DFT results

PSG with a cation fraction P/(P + Si) of 1/9 (model Si$_{32}$P$_{4}$O$_{74}$), reaction P-O + CH3OH → P-OCH3 + H-O of one molecule with one P-O bond, molecule still unreacted next to one typical bond of 1.56 Å, first shell of 4 O around the attacked P and 1 P + 1 Si around the departing O, whose bond angle is 124° / r2SCAN+rVV10 (remark: the glass is a bond-switching model) / P(attacked)–O(leaving) distance: 1.55 Å / P(attacked)–O(molecule) distance: 3.46 Å / O(molecule)–H(transferred) distance: 0.97 Å / O···H distance (leaving atom to transferred atom): 3.57 Å